MgCdZnS3 in P3m1; r2SCAN+D3(BJ); mean electron effective mass 0.21 electron masses
ScSbS3, sheet; PBE; mean electron effective mass 0.31 electron masses
15R-SiC, (0001) plane strained biaxially by +2.4%, remaining dimensions unchanged; LDA; mean electron effective mass 0.34 electron masses [measured: unstrained SiC (15R, R3m): electron mass = 1 m_e]
Mg1 O6 Sn2 Zn1 in R3, rhombohedral; vdW-DF-C09; mean electron effective mass 0.23 electron masses
Ge2 O6 Ti1 in C2, monoclinic; GLLB-SC; mean electron effective mass 1.37 electron masses
Al2 Cd1 Hg1 In2 O8 in Pm, monoclinic, -2.4% (001) biaxial strain; PBE; mean electron effective mass 0.19 electron masses
Mo1 S3 Se1 W1 in P3m1, trigonal; GFN1-xTB (tight binding); mean electron effective mass 1.05 electron masses
Br3 I3 Rb2 S1 in R3m, rhombohedral, sheared by +3% between the [0001] and [11̄00] axes; GLLB-SC (remark: doubtful); mean electron effective mass 0.29 electron masses